Calculated properties

missing O atom with F added, near the boundary of amorphous Al2O3 on amorphous In3GaZn2O8 (within non-crystalline In3GaZn2O8, 2.6 Å from interface no. 1) was studied in HSE (remark: one site in one model; shallow levels aren't counted), where its equilibrium charge state over the entire bandgap of amorphous In3GaZn2O8 equals 1 e.
tin on the indium site near the interface of a-HfO2 on a-In3GaZn2O8 (within non-crystalline In3GaZn2O8, 1.5 Å from interface no. 1) was studied in r²SCAN (remark: one site in one model; shallow levels aren't counted), where its equilibrium charge state over the entire bandgap of amorphous In3GaZn2O8 equals 1 e.